When a Si dangling bond (backed by three Si) with added OH (charge 0; 0.1 Å into the Si from the interface; nearest its centre are O at 0.4 Å, H at 1.1 Å and Si at 1.3 Å) in a stack of nitrided SiO2 on Si(001) is calculated with PBEsol on HSE06 geometries (remark: atoms' shifts narrowly missed their lab check; one small model of the interface), the Si 2p ΔBE due to the defect (initial state, single atom, r = 3.4 Å from the defect centre) is 0.15 eV, the N 1s ΔBE due to the defect (initial state, single atom, r = 3.6 Å from the defect centre) is 0.00 eV, the O 1s ΔBE due to the defect (initial state, single atom, r = 3.6 Å from the defect centre) is -0.01 eV, the initial-state ΔBE(O 1s) due to the defect (single atom, lower ΔBE of 2 site types 3.8 Å from defect center) is -0.06 eV, the change in O 1s binding energy on introducing the defect (initial-state model, single atom, higher in value of 2 kinds of site 3.8 Å from the defect centre) is 0.07 eV and the change in Si 2p binding energy on introducing the defect (initial-state model, 2-atom average at 4.0 Å from the defect centre) is 0.00 eV.